First-principles data

AlN, complex of an Al monovacancy and Zn replacing Al, charge 0, spin 1, about Cs symmetry, nucleus: Al with 4 N at 1.85 to 1.90 Å, 4.66 Å from the atom with the most spin, mean of 2 alike by HSE06 (remark: the ground state is unsure; may be spin-contaminated) => quadrupole coupling eQVzz/h of ²⁷Al 3.07 MHz, field-gradient asymmetry η 0.87, net spin on the atom (in its Voronoi cell) -0.004 electrons, net s spin on the atom (in its PAW sphere) 0.003 electrons, net p spin on the atom (in its PAW sphere) 0.005 electrons, net d spin on the atom (in its PAW sphere) -0.005 electrons